DFT results

Crystal; Symmetry; System; Method; Result
cubic perovskite lead zirconate; -; -; optB88-vdW; "Poisson's ratio from the Hill-averaged bulk and shear moduli 0.281; speed of sound (longitudinal, polycrystalline) 5.874 km s⁻¹; speed of sound (shear waves, polycrystal) 3.243 km s⁻¹; θ_D from the mean sound velocity 439.4 K"
Zr₂PbBaO₆; Pmm2, no. 25; (100)-plane biaxial strain: +1.5%; DFT (r2SCAN); effective mass of electrons 0.70 m₀